{"formula": "gaseous Sr(Me-amd)2", "case": "Me-amd: N,N'-dimethylacetamidinato", "xc": "PBE0-D3(BJ)", "shortest Sr-N distance, centre to ligand [Å]": 2.477, "r_max(Sr–N), central atom to ligand [Å]": 2.480, "IAO partial charge of the central Sr atom [e]": 1.79, "q_Bader(Sr), central atom [e]": 1.64}